Computed values

## cubic BAs, zirconium diffusing interstitially, path: the lowest for long-range travel, charge 0
r²SCAN results
remark: a doubtful electronic state; not checked against measurements
ΔP_min, lowest principal value of the transition-state elastic dipole tensor less the orientational average of the ground-state one (P > 0 for expansion): -2.6 eV
intermediate principal value of the saddle-point elastic dipole tensor relative to the orientation-averaged ground state (positive = expansive): 4.0 eV
highest principal value of the activation elastic dipole tensor (saddle point minus orientation-averaged ground state, positive for expansion): 20.4 eV

## rutile GeO2, sulfur diffusing interstitially, path: the lowest for long-range travel along one line, charge +2
GGA-PBEsol results
remark: a rival form or path lies close; not checked against measurements
ΔP_min, lowest principal value of the transition-state elastic dipole tensor less the orientational average of the ground-state one (P > 0 for expansion): -17.2 eV
intermediate principal value of the saddle-point elastic dipole tensor relative to the orientation-averaged ground state (positive = expansive): -6.1 eV
highest principal value of the activation elastic dipole tensor (saddle point minus orientation-averaged ground state, positive for expansion): 18.5 eV

## bixbyite Y2O3, nickel diffusing interstitially, path: the lowest for long-range travel, charge +2
r²SCAN results
remark: the supercell may bias an open shell's anisotropy; not checked against measurements
ΔP_min, lowest principal value of the transition-state elastic dipole tensor less the orientational average of the ground-state one (P > 0 for expansion): -3.2 eV
intermediate principal value of the saddle-point elastic dipole tensor relative to the orientation-averaged ground state (positive = expansive): 5.7 eV
highest principal value of the activation elastic dipole tensor (saddle point minus orientation-averaged ground state, positive for expansion): 8.1 eV